wurtzite aluminum nitride, (B$_{\mathrm{Al}}$–Si$_{\mathrm{Al}}$) defect complex, charge 0, spin 1/2, about C1 symmetry, nucleus: N with 1 B at 1.59 Å and 3 Al at 1.90 to 1.92 Å, 1.59 Å from the atom with the most spin by r²SCAN on HSE06 geometries (remark: in a test radical the isotropic part was over 25% off the all-electron value) => isotropic ¹⁴N hyperfine coupling a 17.3 MHz, axial ¹⁴N hyperfine coupling b (A∥ = a + 2b) 2.03 MHz
h-BN in P63/mmc, B on N's site next to O on N's site, at the measured lattice, charge 0, spin 1/2, about C1 symmetry, nucleus: N with 3 B at 1.44 to 1.45 Å, 3.25 Å from the atom with the most spin by PBEsol on HSE06 geometries => isotropic ¹⁴N hyperfine coupling a 3.04 MHz, axial ¹⁴N hyperfine coupling b (A∥ = a + 2b) 0.84 MHz, quadrupole coupling eQVzz/h of ¹⁴N 0.14 MHz, net spin on the atom (in its Voronoi cell) 0.018 electrons
wurtzite gallium(III) nitride, (Mn$_{\mathrm{Ga}}$–N$_{\mathrm{i}}$) defect complex, charge 0, spin 5/2, about C1 symmetry, nucleus: N with 1 N at 1.30 Å, 1 Ga at 1.85 Å and 1 Mn at 1.89 Å, part of the defect, 1.89 Å from the atom with the most spin by PBEsol on HSE06 geometries (remark: a state with opposed spins is lower; not HSE06's ground state) => isotropic ¹⁴N hyperfine coupling a 2.76 MHz, axial ¹⁴N hyperfine coupling b (A∥ = a + 2b) 6.04 MHz, quadrupole coupling eQVzz/h of ¹⁴N -1.36 MHz, net spin on the atom (in its Voronoi cell) 0.506 electrons